Simulation summary

## silver indium aluminum fluoride AgIn2AlF6 (Fm-3m)
DFT-PBEsol results
remark: without LO-TO splitting
highest phonon wavenumber at q = 0 (without LO–TO splitting): 557 cm^-1

## hcp metallic silver, (11-20) plane strained biaxially by +2%, remaining dimensions unchanged
GFN1-xTB (tight binding) results
lowest zone-centre optic mode frequency (negative when imaginary): 54.02 cm^-1